We ran rev-vdW-DF2 on the reaction Mo((CH3)3CN)2(N(CH3)2)2* → Mo(CH3C(CH2)(CH3)N)((CH3)3CN)(N(CH3)2)2* + H* on Mo(110) precovered with 9.1 H per nm² (1.75 nm² cell) (remark: this method missed its lab check on clean surfaces' barriers) and found that its activation barrier from the adsorbed reactant is 0.93 eV, its energy of the transition state relative to the gas-phase reactant is -3.23 eV and its energy of the transition state less that on the clean surface, both relative to the gas is 0.68 eV.

We ran rev-vdW-DF2//r2SCAN+rVV10 on the reaction SiCl3CH3(g) → SiCl2CH3* + Cl* (dissociative adsorption) at two neighbouring atoms of a step's edge (bare C and bare C) on otherwise H-covered 4H-SiC(0001) with bilayer steps (2.62 nm² cell) (remark: not checked against measurements; its electronic state is in doubt) and found that its adsorption energy before reaction (negative if bound) is -0.40 eV.

When an O atom (bonded to 3 Ga; 2.64 Å from the defect) at an O vacancy holding one H (charge -1; as H on metal; the missing O was bonded to 3 Ga; nearest metals Ga at 1.7 Å, Ga at 1.8 Å, Ga at 2.5 Å, Ga at 3.0 Å and Ga at 3.7 Å) in a-Ga<sub>2</sub>O<sub>3</sub> is calculated with LAK on r2SCAN geometries (remark: such values missed their lab check; a learned potential made the glass; metals trap two of the electrons, and in HSE06 such forms are almost never as stable as charge +1), the quadrupole coupling C_Q of ¹⁷O is 6.57 MHz.

When the cleavage of the Ge–Si bond by aqueous F⁻ in the Ge(SiH<sub>3</sub>)<sub>2</sub>(OH)-SiH<sub>3</sub> cluster model of SiGe (1 M etchant, 3 more waters treated explicitly, associative channel) is calculated with ωB97M-V/SMD//B3LYP-D4 (remark: this method missed its lab check; no saddle was found, so a constrained structure stands in for it), the electronic energy of the first transition state relative to the separated reactants (Ge-F forms) is -9.6 kJ/mol.

When a Cl atom (in Cl3Ti; bonded to Ti; accepting an H bond from O; Cl-Ti 2.34 Å) of the adsorbed product of the step O-H* + TiCl4 → O-TiCl3* + HCl on hydroxyl-covered (0001) face of alpha-Al<sub>2</sub>O<sub>3</sub> bearing 15.3 bridged OH groups per square nanometre (coverage = 0.73/nm2) is calculated with PBEsol ΔSCF on r2SCAN+rVV10 geometries (remark: not checked against measurements; the product may have lower forms), the core-level Cl 2p3/2 binding-energy shift (relative to Cl bonded to Ti in gaseous TiCl4) is -3.95 eV.

When gaseous P(SiH3)3 (name: tris(silyl)phosphine) is calculated with ωB97M-V//ωB97X-D3(BJ) (remark: not checked against measurements; the ion is at best metastable), the adiabatic electron affinity is -0.12 eV and the anion vertical detachment energy is 1.45 eV.

When the elementary step TiI<sub>2</sub>* + H* → TiI* + HI* on TiSi(210) with Si termination (b < c < a setting) is calculated with optB88-vdW//rev-vdW-DF2 (remark: this method puts whole depositions too far uphill), the reaction energy (each species adsorbed separately) is 2.12 eV.

We ran r²SCAN on an interstitial oxygen atom (O<sub>i</sub>) in zinc-blende GaAs (charge-neutral) (remark: rough, as an atom is too loosely held to be harmonic; its structure depends on the supercell's size) and found that its on-site force constant of O (softest direction) is 0.4 eV/Å², its on-site force constant of O (intermediate direction) is 6.3 eV/Å² and its on-site force constant of O (stiffest direction) is 39.7 eV/Å².

When Ge on Al's site at the intrinsic stacking fault on (111) in AlSb in F-43m (charge +1) is calculated with r2SCAN (VASP) (remark: not checked against measurements; uncertain by about 0.005 eV from the potential step across the fault), the segregation energy (on the site nearest the fault plane, negative if bound, from the side of the polar fault on which the guest's energy is lower) is 0.009 eV and the segregation energy (on the lowest site near the fault, negative if bound, from the side of the polar fault on which the guest's energy is lower) is 0.006 eV.

We ran RPBE//rev-vdW-DF2 on the reaction Ir(hfac)* + O* → Ir* + CF3C(O)2CHC(CF3)O* on Ir(111) (hfac: hexafluoroacetylacetonate) (remark: this method puts whole depositions too far uphill) and found that its reaction energy (each species adsorbed separately) is 1.70 eV.

When the gas-phase dissociation SnHMe → SnMe + H is calculated with r2SCAN-D4//ωB97X-D3(BJ) (remark: not checked against measurements), the bond dissociation energy at 0 K is 2.53 eV.

When diffusion of self-interstitial Al in the plane of the Σ3 (111)/[1-10] symmetric tilt GB in IrAl (CsCl prototype) is calculated with PBEsol (remark: not checked against measurements; the defect's lowest form includes an antisite, and might come apart), the segregation energy from the same defect in bulk IrAl (negative if bound) is -8.06 eV.

When SiClI<sub>2</sub>(ads) → SiI<sub>2</sub>(ads) + Cl(ads) on NiSi(111) with mixed Ni/Si termination is calculated with optB88-vdW//rev-vdW-DF2 (remark: the same calculation in rev-vdW-DF2 missed its lab check), the activation barrier from the adsorbed reactant is 0.21 eV.

When the reaction Sc(acac)3(g) + 6 Al(CH3CH(CH2)CH3)3(g) → Al3Sc(s) + 3 Al(CH3CH(CH2)CH3)2(acac)(g) + 6 CH3CH(CH3)CH3(g) + 6 CH3C(CH2)CH3(g) (acac: acetylacetonate) is calculated with ωB97M(2) with measured sublimation enthalpies and rev-vdW-DF2's formation energy of the solid (remark: the same calculation in ωB97M-V missed its lab check), the reaction enthalpy at 298 K is -1.57 eV.

When RuO<sub>2</sub>* on Al-terminated RuAl(100) is calculated with rev-vdW-DF2 (remark: this method missed its lab check on binding energies), the harmonic free energy of adsorption at 10 Pa (200 °C) is -4.95 eV, the harmonic free energy of adsorption at 10 Pa (300 °C) is -4.68 eV and the harmonic free energy of adsorption at 10 Pa (400 °C) is -4.42 eV.

When nitrogen at the oxygen position neighboring zinc at the indium position (NO–ZnIn) in bixbyite In<sub>2</sub>O<sub>3</sub> in Ia-3, #206 (C1-symmetric defect with net charge +1) is calculated with r²SCAN, the bond length N-O (at the defect) is 1.391 Å and the net spin moment is 1 μB.